{"compound": "H2S adsorbed on bare Ru(0001)", "system": "coverage 0.99 per nm², intact", "method": "RPBE", "remark": "at best metastable, as a reacted form is lower in r2SCAN+rVV10", "shortest bond from adsorbate S to surface Ru [Å]": 2.35}